DFT results

Within r2SCAN meta-GGA, TaNi$_5$Pt$_6$ [Cmmm, #65] is found to have a calculated band gap with spin-orbit coupling of 0.00 eV.

Y$_3$Ir$_2$PdSn$_3$ [P$\bar{6}$2m, #189] was studied in r2SCAN meta-GGA, where its calculated band gap with spin-orbit coupling equals 0.00 eV.